Calculated properties

With DFT-PBEsol, we obtain for In2Al2N3P (Cm) (+1.5% uniaxial strain parallel to [001]) a volume of 15.1 Å³/atom.
Calculations on antiperovskite Mg3NAs (Pm-3m) with GAM yield a volume of 15.6 Å³/atom.
With DFT-r2SCAN, we obtain for the strontium calcium sulfide SrCaS2 (P4/mmm) ((001) in-plane biaxial strain of +3%) a volume of 26.8 Å³/atom.
With DFT-r2SCAN, we obtain for the scandium aluminum nitride Sc3AlN4 (Cmmm) a volume of 10.7 Å³/atom.
With DFT-r2SCAN, we obtain for L12 Ni3Ge (Pm-3m) ((111) in-plane biaxial strain of -3%) a volume of 10.6 Å³/atom.
With DFT-HSE06, we obtain for Cs2K2Cd4AsP3 (Cm) (external pressure of 2 GPa) a volume of 29.1 Å³/atom.
Calculations on Sr2PtAuZn2Si4 (C222) with r2SCAN+rVV10+SOC yield a volume of 18.5 Å³/atom.
With DFT-PBEsol, we obtain for SiGe3 (R3m) ((0001) in-plane biaxial strain of -3%) a volume of 21.0 Å³/atom.